We ran DFT-r2SCAN on Gd4B4O11F2 (#15) and found that its per-axis rms displacement of Gd atoms from equilibrium at 0 K is 0.031 Å, its per-axis rms displacement of B atoms from equilibrium at 0 K is 0.050 Å, its per-axis rms displacement of O atoms from equilibrium at 0 K is 0.053 Å and its per-axis rms displacement of F atoms from equilibrium at 0 K is 0.065 Å.
When ZnBeTe2 (#31) is calculated with r2SCAN+rVV10, the frequency of the highest phonon mode is 473 1/cm, the highest zone-centre LO frequency is 465 1/cm, the ⟨ω_ph⟩ is 200 1/cm, the θ_D (from mean phonon frequency) is 383 K, the maximum phonon gap is 167 1/cm and the zero-point energy correction is 37.1 meV per atom.
We ran HSE06+SOC on Cu2HfSeS2 (C2/m) and found that its intrinsic charge-carrier density (n_i, 900 K) is 9.6e+15 cm^-3.
When 6H-Ba3CoSb2O9 (at 600 K) is calculated with r2SCAN+U, the lattice thermal conductivity is 1.2 W m⁻¹ K⁻¹, the lattice thermal conductivity without isotope scattering is 1.2 W m⁻¹ K⁻¹, the lattice thermal conductivity at a grain size of 100 nm is 1.2 W m⁻¹ K⁻¹, the thermal diffusivity of the lattice is 0.44 mm²/s, the C_V/V is 2.71 MJ/(m³ K) and the anharmonic phonon line width in % of frequency (heat-capacity-weighted average) is 7.9.
We ran DFT-r2SCAN on ordered Mg0.5Zn0.5S (#33) and found that its d_NN(Zn–S) is 2.34 Å and its d_NN(Mg–S) is 2.44 Å.
We ran DFT-r2SCAN on CaAl2Ge2O8 (#147) and found that its wavenumber of the highest-lying longitudinal polar phonon is 1152 1/cm.
We ran DFT-r2SCAN on Ba5(BO3)3Cl (#20) (remark: signs depend on the cell's orientation) and found that its nonlinear optical coefficient d14 is -0.58 pm/V.
When Zn4InGaO7 (#194) is calculated with DFT-r2SCAN, the clamped-ion dielectric permittivity ε(∞) is 4.15, the ionic dielectric constant is 6.02, the index of refraction is 2.04, the optical anisotropy Δn is 0.001, the reflectance R (hν < E_g) is 0.117 and the electronic polarizability α_e is 18.7 Å³ per formula unit.